First-principles data

crystal	symmetry	case	theory	remark	distance from the Co atom to its nearest neighbour, As (charge -1) [Å]	displacement of the Co atom from the lattice site (charge -1) [Å]
ordered In0.75Al0.25As	P-43m	Co_Al defect, ordered alloy	hybrid DFT (HSE06)	this charge state isn't settled	2.44	0.00